DFT results

* zinc-blende InP (space group F-43m), In-site Fe, charge -1, spin 2, about D2d symmetry, nucleus: P with 4 In at 2.56 to 2.57 Å, 6.42 Å from the atom with the most spin, mean of 8 alike: HSE (remark: the isotropic part lacks core polarization) isotropic ³¹P hyperfine coupling a 3.71 MHz, axial ³¹P hyperfine coupling b (A∥ = a + 2b) 0.49 MHz